Computed values

* isolated Ti⁰–Sr⁰ atom pair, lowest-energy electronic state found: scalar-relativistic r²SCAN energy of the next electron configuration found above the lowest (2 Å apart) 0.42 eV, energy of the next electron configuration found above the lowest (2.2 Å apart) 0.53 eV, energy of the next electron configuration found above the lowest (2.4 Å apart) 0.39 eV, energy of the next electron configuration found above the lowest (2.6 Å apart) 0.32 eV
* isolated Zn⁰–As⁰ atom pair, lowest-energy electronic state found: scalar-relativistic r²SCAN energy of the next electron configuration found above the lowest (0.25 Å apart) 0.37 eV, energy of the next electron configuration found above the lowest (0.35 Å apart) 0.89 eV, energy of the next electron configuration found above the lowest (0.5 Å apart) 0.92 eV, energy of the next electron configuration found above the lowest (1 Å apart) 0.53 eV, energy of the next electron configuration found above the lowest (1.1 Å apart) 0.09 eV, energy of the next electron configuration found above the lowest (1.2 Å apart) 0.60 eV
* isolated Kr⁰–Re⁰ atom pair, lowest-energy electronic state found: scalar-relativistic r²SCAN energy of the next electron configuration found above the lowest (1.5 Å apart) 0.54 eV, energy of the next electron configuration found above the lowest (1.6 Å apart) 0.58 eV, energy of the next electron configuration found above the lowest (1.8 Å apart) 0.22 eV, energy of the next electron configuration found above the lowest (2 Å apart) 0.24 eV, energy of the next electron configuration found above the lowest (2.2 Å apart) 0.74 eV, energy of the next electron configuration found above the lowest (2.4 Å apart) 0.78 eV
* an isolated pair of neutral Cu and Ag atoms, lowest electronic state found: scalar-relativistic r²SCAN energy of the next electron configuration found above the lowest (0.3 Å apart) 0.97 eV, energy of the next electron configuration found above the lowest (0.4 Å apart) 0.57 eV, energy of the next electron configuration found above the lowest (0.5 Å apart) 0.49 eV, energy of the next electron configuration found above the lowest (0.8 Å apart) 0.75 eV, energy of the next electron configuration found above the lowest (0.9 Å apart) 0.09 eV, energy of the next electron configuration found above the lowest (1 Å apart) 0.09 eV
* an isolated pair of neutral Au and Bi atoms, lowest electronic state found: scalar-relativistic r²SCAN energy of the next electron configuration found above the lowest (0.6 Å apart) 0.23 eV, energy of the next electron configuration found above the lowest (1.2 Å apart) 0.85 eV, energy of the next electron configuration found above the lowest (1.3 Å apart) 0.62 eV, energy of the next electron configuration found above the lowest (1.4 Å apart) 0.67 eV, energy of the next electron configuration found above the lowest (1.6 Å apart) 0.99 eV, energy of the next electron configuration found above the lowest (1.8 Å apart) 0.98 eV
* isolated C⁰–In⁰ atom pair, lowest-energy electronic state found: scalar-relativistic r²SCAN energy of the next electron configuration found above the lowest (0.45 Å apart) 0.05 eV, energy of the next electron configuration found above the lowest (1.1 Å apart) 1 eV, energy of the next electron configuration found above the lowest (1.5 Å apart) 0.70 eV, energy of the next electron configuration found above the lowest (1.6 Å apart) 0.13 eV, energy of the next electron configuration found above the lowest (1.8 Å apart) 0.72 eV
* isolated Ti⁰–Ga⁰ atom pair, lowest-energy electronic state found: scalar-relativistic r²SCAN energy of the next electron configuration found above the lowest (0.25 Å apart) 0.52 eV, energy of the next electron configuration found above the lowest (0.3 Å apart) 0.20 eV, energy of the next electron configuration found above the lowest (0.35 Å apart) 0.14 eV, energy of the next electron configuration found above the lowest (0.4 Å apart) 0.62 eV, energy of the next electron configuration found above the lowest (0.45 Å apart) 0.01 eV, energy of the next electron configuration found above the lowest (0.5 Å apart) 0.66 eV
* isolated H⁰–Ta⁰ atom pair, lowest-energy electronic state found: scalar-relativistic r²SCAN energy of the next electron configuration found above the lowest (0.07 Å apart) 0.86 eV, energy of the next electron configuration found above the lowest (0.1 Å apart) 0.84 eV, energy of the next electron configuration found above the lowest (0.125 Å apart) 0.78 eV, energy of the next electron configuration found above the lowest (0.15 Å apart) 0.70 eV, energy of the next electron configuration found above the lowest (0.2 Å apart) 0.56 eV, energy of the next electron configuration found above the lowest (0.25 Å apart) 0.52 eV
* isolated S⁰–Ti⁰ atom pair, lowest-energy electronic state found: scalar-relativistic r²SCAN energy of the next electron configuration found above the lowest (0.5 Å apart) 0.27 eV, energy of the next electron configuration found above the lowest (0.7 Å apart) 0.75 eV, energy of the next electron configuration found above the lowest (0.8 Å apart) 0.22 eV, energy of the next electron configuration found above the lowest (0.9 Å apart) 0.79 eV, energy of the next electron configuration found above the lowest (1 Å apart) 0.30 eV, energy of the next electron configuration found above the lowest (1.1 Å apart) 0.05 eV
* isolated Na⁰–Y⁰ atom pair, lowest-energy electronic state found: scalar-relativistic r²SCAN energy of the next electron configuration found above the lowest (2 Å apart) 0.58 eV, energy of the next electron configuration found above the lowest (2.2 Å apart) 0.52 eV, energy of the next electron configuration found above the lowest (2.4 Å apart) 0.39 eV, energy of the next electron configuration found above the lowest (2.6 Å apart) 0.23 eV, energy of the next electron configuration found above the lowest (2.8 Å apart) 0.08 eV, energy of the next electron configuration found above the lowest (3 Å apart) 0.07 eV
* an isolated pair of neutral B and Br atoms, lowest electronic state found: scalar-relativistic r²SCAN energy of the next electron configuration found above the lowest (0.125 Å apart) 0.73 eV, energy of the next electron configuration found above the lowest (0.15 Å apart) 0.46 eV, energy of the next electron configuration found above the lowest (0.2 Å apart) 0.03 eV, energy of the next electron configuration found above the lowest (0.25 Å apart) 0.21 eV, energy of the next electron configuration found above the lowest (0.3 Å apart) 0.28 eV, energy of the next electron configuration found above the lowest (0.35 Å apart) 0.09 eV
* an isolated pair of neutral V and Se atoms, lowest electronic state found: scalar-relativistic r²SCAN energy of the next electron configuration found above the lowest (0.3 Å apart) 0.73 eV, energy of the next electron configuration found above the lowest (0.35 Å apart) 0.95 eV, energy of the next electron configuration found above the lowest (0.8 Å apart) 0.53 eV, energy of the next electron configuration found above the lowest (0.9 Å apart) 0.33 eV, energy of the next electron configuration found above the lowest (1 Å apart) 0.02 eV, energy of the next electron configuration found above the lowest (1.1 Å apart) 0.15 eV